Computed values

LiN₂HO₆ in C2/c / r²SCAN / formation energy from the elements -0.69 eV/atom
NiCu in C2/m / r²SCAN / formation energy from the elements 0.07 eV/atom
Rb₂La₂NpS₆ in C2/m / r2SCAN+rVV10 / formation energy from the elements -2.08 eV/atom
Cs₂La₆N₂Te₇ in C2/m / r2SCAN+rVV10 / formation energy from the elements -1.81 eV/atom
RhPtBi6 in C2/m / r2SCAN+rVV10 / formation energy from the elements -0.16 eV/atom
CaPd2In2 in P4/nmm / r²SCAN / formation energy from the elements -0.65 eV/atom
Sc₂Ru₃Ga₅ in C2/c / r²SCAN / formation energy from the elements -0.51 eV/atom
Y₅Te₄Se in I4/mmm / r2SCAN+rVV10 / formation energy from the elements -1.64 eV/atom
KCaCl₃ in Cmcm / r2SCAN+rVV10 / formation energy from the elements -2.63 eV/atom [experiment: KCaCl3 (orthorhombic, Pnma): formation enthalpy -2.5793 eV/atom (298 K)]
NaTlReBr₆ in P3̄1c / r2SCAN+rVV10 / formation energy from the elements -0.82 eV/atom
Na₃VSe₄ in P4̄3m / r2SCAN+rVV10 / formation energy from the elements -0.97 eV/atom
Rb₄Pa₃USe₈ in R3̄m / r2SCAN+rVV10 / formation energy from the elements -1.56 eV/atom